In the lab, UNi2 (P63/mmc) shows a saturation moment per atom of 0.0433 μB (Laves phase, 5 K, from approach to saturation fit). DFT (r2SCAN) predicts that UNi2 [No. 194] (remark: the magnetic order is undecided) has a net magnetic moment μ of 0.00 μB/atom.

r2SCAN+U predicts that CuMgO2 [No. 123] has a density of 4.96 g/cm³ and an energy relative to competing phases of 328 meV atom⁻¹.

DFT (r2SCAN) gives Mg17Ni8Al8SiO17 [No. 123] a G of 113 GPa and an E of 276 GPa.

r2SCAN+U predicts that HfTi3O5 [Pm] has a volume per atom of 11.0 A^3/atom.